crystal  system  functional  remark  result
amorphous InGaO_x (In/Ga = 1/1)  Ga atom (bonded to 4 O; to 5 O without the defect; 2.27 Å from the defect) at an O vacancy holding one H (charge -1; as H on metal; the missing O was bonded to 2 In and 2 Ga; nearest metals Ga at 1.9 Å, In at 2.1 Å, In at 2.2 Å, Ga at 2.3 Å and Ga at 3.6 Å)  LAK on r²SCAN geometries  such values missed their lab check; a learned potential made the glass; metals trap two of the electrons, and in HSE06 such forms are almost never as stable as charge +1  nuclear quadrupole coupling constant C_Q of ⁷¹Ga 31.9 MHz
amorphous InGaO_x (In/Ga = 1/2)  Ga atom (bonded to 5 O; 3.52 Å from the defect) at interstitial H (charge -1; as H on metal; nearest metals In at 1.8 Å, Ga at 1.9 Å, Ga at 2.6 Å, In at 2.7 Å and Ga at 3.2 Å)  HSE06 on r²SCAN geometries  such values missed their lab check; a learned potential made the glass; usually not the lowest form at this charge  nuclear quadrupole coupling constant C_Q of ⁷¹Ga -11.1 MHz
amorphous In-Ga-Zn oxide (In:Ga:Zn = 2:3:1)  Ga atom (bonded to 5 O; 3.53 Å from the defect) at an O vacancy with one H 2.9 Å away (charge -1; as H on metal; the missing O was bonded to 1 In and 2 Ga; the metals nearest to the vacant site are Ga at 1.4 Å, Ga at 1.6 Å, In at 2.2 Å, Ga at 2.8 Å and Ga at 3.5 Å)  r²SCAN  such values missed their lab check; a learned potential made the glass; metals trap two of the electrons, and in HSE06 such forms are almost never as stable as charge +1  nuclear quadrupole coupling constant C_Q of ⁷¹Ga -26.8 MHz; asymmetry parameter η of the electric field gradient tensor 0.10
amorphous In-Ga-Zn-O (In:Ga:Zn = 3:2:1)  Ga atom (bonded to 4 O; 2.95 Å from the defect) (the higher in coupling of 2 such) at an O vacancy (charge +2; the missing O was bonded to 1 In and 2 Ga; nearest metals Ga at 1.7 Å, In at 2.3 Å, Ga at 2.9 Å, Ga at 3.0 Å and In at 3.5 Å)  HSE06 on r²SCAN geometries  such values missed their lab check; a learned potential made the glass  nuclear quadrupole coupling constant C_Q of ⁷¹Ga 20.9 MHz
amorphous In-Ga-Zn-O (In:Ga:Zn = 1:4:1)  Ga atom (neighbours O at 1.86, 1.87, 1.95 and 2.17 Å; H at 1.75 Å; nearest metal Ga at 2.93 Å; 1.75 Å from the defect) at an O vacancy holding one H (charge +1; as H on metal; the missing O was bonded to 1 In, 1 Ga and 1 Zn; nearest metals Ga at 1.9 Å, In at 2.2 Å, Zn at 2.2 Å, Ga at 3.4 Å and Ga at 3.6 Å)  LAK on r²SCAN geometries  such values missed their lab check; a learned potential made the glass  nuclear quadrupole coupling constant C_Q of ⁷¹Ga 22.3 MHz; asymmetry parameter η of the electric field gradient tensor 0.78
amorphous GaZnO_x (Ga/Zn = 5/1)  Ga atom (bonded to 5 O; 3.19 Å from the defect) at an O vacancy with one H 2.4 Å away (charge -1; as H on metal; the missing O was bonded to 3 Ga; the metals nearest to the vacant site are Ga at 1.5 Å, Ga at 1.7 Å, Ga at 2.1 Å, Ga at 3.1 Å and Zn at 3.4 Å)  r²SCAN  such values missed their lab check; a learned potential made the glass; metals trap two of the electrons  nuclear quadrupole coupling constant C_Q of ⁷¹Ga -14.4 MHz; asymmetry parameter η of the electric field gradient tensor 0.72
amorphous Ga-Zn oxide (Ga:Zn = 1:1)  Ga atom (bonded to 5 O; 2.54 Å from the defect) at interstitial H (charge -1; as H on metal; nearest metals Ga at 1.6 Å, Ga at 2.5 Å, Zn at 2.7 Å, Ga at 2.8 Å and Zn at 3.0 Å)  LAK on r²SCAN geometries  such values missed their lab check; a learned potential made the glass; usually not the lowest form at this charge; includes a lasting rearrangement of the glass  nuclear quadrupole coupling constant C_Q of ⁷¹Ga -10.4 MHz
amorphous GaZnO_x (Ga/Zn = 2/1)  Ga atom (bonded to 5 O; 3.96 Å from the defect) at interstitial H (charge +1; as a hydroxyl; nearest metals Zn at 2.3 Å, Ga at 2.4 Å, Zn at 2.5 Å, Ga at 2.7 Å and Ga at 3.2 Å)  r²SCAN  such values missed their lab check; a learned potential made the glass; includes a lasting rearrangement of the glass  nuclear quadrupole coupling constant C_Q of ⁷¹Ga 10.8 MHz; asymmetry parameter η of the electric field gradient tensor 0.49